CCSD(T)//PBE0-D3(BJ) predicts that the gas-phase reaction MoF2Cl3 → MoF2Cl2 + Cl has a bond-breaking enthalpy at 298 K of 216.0 kJ mol⁻¹. PBE0-D3(BJ) predicts that the gas-phase reaction Mg(Me-amd)2 → Mg(Me-amd) + Me-amd (Me-amd: N,N'-dimethylacetamidinato) (remark: not checked against measurements) has a bond-breaking enthalpy at 298 K of 410.5 kJ mol⁻¹ and an entropy change of the reaction at 298 K and 1 bar of 194 J/(mol K).